[r2SCAN+SOC] CuSrP (P-6m2): near-Fermi-level density of states (DOS, window half-width ≈ 0.4 eV) = 0.207 states/eV per atom
[GGA-PBEsol] Fe4Ir3 (I4/mmm): near-Fermi-level density of states (DOS, window half-width ≈ 0.4 eV) = 1.111 states/eV per atom, spin polarisation of the electronic states near the Fermi level = -6.22 %, largest local magnetic moment (spin contribution) = 2.448 Bohr magnetons
[HISS] gray tin (Sn), Lu_{Sn}, 6.25% Lu-doped: near-Fermi-level density of states (DOS, window half-width ≈ 0.4 eV) = 0.308 states/eV per atom
[r2SCAN+SOC] Al12W (Im-3), Zr_{Al}, site fraction 1/24: near-Fermi-level density of states (DOS, window half-width ≈ 0.4 eV) = 0.360 states/eV per atom